First-principles data

Formula	Symmetry	Case	Method	Remark	Result
AgCuAl2Te4	I-4	Al vacancy, site 2d at 0 0.5 0.75	r2SCAN+rVV10 with HSE06 band edges	further charges may be stable	unpaired electrons (charge -1) 2; unpaired electrons (charge -2) 1; unpaired electrons (charge -3) 0.00
(116) MgPt7Ge2 surface	I4/mmm	terminated by 2 Pt, with Ge beneath	DFT-r2SCAN	-	work function 5.1 eV